Simulation summary

compound; symmetry; method; remark; ΔH_f [eV per atom]
Ca₂AlTaO₆; Fm3̄m, no. 225; WC; -; -3.1
CoAlCl₆; C2/m, no. 12; rev-vdW-DF2; -; -1.3
Hg₃Pb₂S₂Te₃; Cm, no. 8; MACE-MPA-0 (machine-learned potential); -; -0.2
TiPt₄S₄Se₆; P3m1, no. 156; DFT (LDA); doubtful: it includes the strain energy of another functional's geometry; -0.6